DFT results

optB88-vdW//rev-vdW-DF2 predicts that CH3C(CH)C(CH2)CH3* on Ru(0001) (remark: the same calculation in rev-vdW-DF2 missed its lab check) has a ΔE_f [CH4(g)/H2(g) reference] of 3.65 eV.